Computed values

r2SCAN gives AgMgPt<sub>2</sub>O<sub>6</sub> (silver magnesium platinum oxide) (No. 65) a mean force-constant self-term for Ag of 273 N/m, a mean force-constant self-term for Mg of 78 N/m, a mean force-constant self-term for Pt of 638 N/m and a mean force-constant self-term for O of 253 N/m.
r2SCAN predicts that LiLa(CN<sub>2</sub>)<sub>2</sub> (No. 11) has a hole polaron coupling constant (Froehlich alpha) of 2.78, a hole polaron binding energy of 149 meV, a polaron-renormalized hole effective mass of 1.8 m₀ and a ⟨ħω_LO⟩ of 52 meV.
r²SCAN + spin-orbit coupling predicts that conduction electrons in neodymium mononitride (No. 225) (remark: The undoped crystal's own electrons and holes change the coefficient by 10 μV/K or more up to 10¹⁸ per cm³ at 300 K, up to 10¹⁹ at 600 K and up to 10²⁰ at 900 K, and the second set's often at heavier doping and lower temperature too. Those values hang on the gap, and on giving electrons and holes the same relaxation time. r2SCAN usually makes a gap too narrow. In the DFT code and without spin-orbit coupling, HSE06 gives these bands a gap of 0.58 eV) has a maximum PF/τ at 300 K of 6.8 ×10¹⁰ W/(m K² s), a maximum PF/τ at 600 K of 19 ×10¹⁰ W/(m K² s) and a maximum PF/τ at 900 K of 35 ×10¹⁰ W/(m K² s).
r²SCAN+U predicts that Sr<sub>4</sub>FeRuO<sub>8</sub> (strontium iron ruthenium oxide) (No. 65) (at 300 K) has a phonon frequency below which 50% of the heat is carried for a grain size of 100 nm of 81 1/cm and a phonon frequency below which 90% of the heat is carried for a grain size of 100 nm of 306 1/cm.
r2SCAN predicts that CeHf<sub>3</sub>O<sub>8</sub> (cerium hafnium oxide) (No. 1) has a mean coefficient of linear thermal expansion at 1000 K of 9.1 ×10⁻⁶ K⁻¹ and a mean coefficient of linear thermal expansion at 1300 K of 9.2 ×10⁻⁶ K⁻¹.
HSE06 + spin-orbit coupling predicts that electrons in CaAg2S2 (P-3m1) has a thermoelectric power (TEP) at 600 K with doping of 1e+18 per cubic centimetre of -391 μV/K, a thermoelectric power (TEP) at 600 K with doping of 1e+19 per cubic centimetre of -202 μV/K and a thermoelectric power (TEP) at 600 K with doping of 1e+20 per cubic centimetre of -67 μV/K.
r²SCAN and r²SCAN+rVV10 gives BiAlSe<sub>3</sub> (bismuth aluminum selenide) (No. 40) (remark: signs depend on the cell's orientation) an electronic EO coefficient r<sub>42</sub>^el of -1.63 pm/V, an electronic EO coefficient r<sub>51</sub>^el of -0.24 pm/V, an electronic EO coefficient r<sub>23</sub>^el of -2.18 pm/V, an electronic EO coefficient r<sub>33</sub>^el of 1.03 pm/V and an electronic EO coefficient r<sub>13</sub>^el of -0.22 pm/V.
r2SCAN predicts that SrRh<sub>2</sub>As<sub>2</sub> (strontium rhodium arsenide) (No. 139) has a plasma energy ħω_p of 4.2 eV, an rms electron speed at E<sub>F</sub> of 0.47 ×10⁶ m/s, a total density of states at E<sub>F</sub> (spin up + spin down) of 0.59 per eV per atom, an electron-phonon coupling strength of 0.70, a transport electron-phonon coupling constant of 0.79 and a phonon energy ħω where cumulative λ<sub>tr</sub>(ω) reaches λ<sub>tr</sub>/2 of 8.6 meV.